Calculated properties

| Formula | System | Theory | Mean d_C-Mo at the adsorbate-surface interface [angstrom] | Mean Q_Bader of a molecule's largest adsorbed fragment [e] | Inhibitor-induced change in the dipole moment of the cell, relative to the uninhibited surface, positive if its positive end points away from the surface [e Å] |
|---|---|---|---|---|---|
| clean Mo(110) surface | inhibitor layer of 1-hexyne (bound by BuCCH → C6H9* + ½ H2), 1.54 nm² cell, 0.7 molecules per nm² | r2SCAN+rVV10 | 2.19 | -1.40 | 0.41 |